First-principles data

According to r2SCAN, orthorhombic LaPt2Au3 (Imm2) has an Au–Au nearest-neighbor distance of 2.72 Å, a dNN(Pt–Au) of 2.72 Å and a dNN(La–Pt) of 3.15 Å.

At the r2SCAN shifted to the HSE06 gap level, monoclinic K3LiRhO4 (C2/c) shows a long-wavelength index of refraction of 1.96, an optical permittivity ε_opt of 3.83, a refractive index n (λ = 589 nm) of 2.09, an optical birefringence (λ → ∞) of 0.249, a birefringence at a wavelength of 589 nm of 0.339 and an Abbe no. of 7.6.

At the r2SCAN level, ZrPt7Ge2 (I4/mmm) shows an average Bader volume of Zr of 11.4 Å3, an average Bader volume of Pt of 18.7 Å3 and an average Bader volume of Ge of 11.1 Å3.

At the r2SCAN+U level, Ni3Mn2V(PO4)6 (R3) shows a log-log slope of magnetic moment versus volume of 0.94 and a K of 111 GPa.

At the r2SCAN+rVV10 level, monoclinic TlRhBr6 (C2/m) shows an average volume per atom of 33.1 Å3/atom.

At the r2SCAN+U level, Ba2TaVO6 (I4/mmm) shows a bulk elastic modulus of 168 GPa.

According to r2SCAN+rVV10 shifted to the HSE06 gap, CsKS (Pnma) has a direct-transition absorption onset at α = 1 × 10⁴ cm⁻¹ of 3.77 eV, a calculated absorption edge offset above Eg of 0.19 eV, a direct-transition absorption onset at α = 10 × 10⁴ cm⁻¹ of 4.30 eV, an α_dir(589 nm) of 0.00 per μm and a maximum theoretical PV efficiency for a 0.5-micrometer-thick absorber (direct absorption only) of 0.4 %.

At the r2SCAN level, tetragonal SrRuRhP2 (I-4m2) shows a shear modulus of 47.6 GPa, a Young's modulus (Y) of 123 GPa, a lateral contraction ratio ν of 0.29, a density of 6.33 g cm⁻³, a K of 90.1 GPa and a universal anisotropy of 3.4.